DFT results

Na6WN4 (P63mc); r²SCAN; cohesive energy Ec including the spin-orbit interaction 3.46 eV per atom